First-principles data

[r2SCAN with independent particles and HSE06's gap, at 470 nm] scheelite-type ReNaO4, gap: HSE06, wavelength: 470, thickness: 500: sub-direct-gap refractive index n(470 nm) = 2.00, double refraction at 470 nm (if that is longer than the direct-gap wavelength) = 0.006
[r2SCAN with independent particles and G0W0's gap, at 470 nm] Re2Rb4O9 in P1, gap: G0W0, wavelength: 470, thickness: 500: sub-direct-gap refractive index n(470 nm) = 1.76, double refraction at 470 nm (if that is longer than the direct-gap wavelength) = 0.091